Simulation summary

Task: estimate the HSE12s result for L12 NiPt3 (Pm-3m) (remark: doubtful).
Answer: spin polarization near EF -42.25 %

Q: What does DFT-PBEsol give for Ge2 Nb1 Ti1 Y2 (No. 115) (using the Sc₂TiNbGe₂ cell parameters)?
A: The spin polarization near EF is 8.50 %, the largest local magnetic moment (spin contribution) is 0.122 Bohr magnetons, the intraband plasma frequency ωp (isotropic average) is 3.098 eV, the ab-plane unscreened plasma frequency is 3.391 eV, the bare c-axis plasma frequency ωp,c is 2.404 eV and the orientation-averaged ρλ product is 16.26 10⁻¹⁶ Ω m².

Q: What does rVV10 give for Mo2InGaO6 (Pm) (remark: doubtful)?
A: The spin polarization near EF is 62.41 %.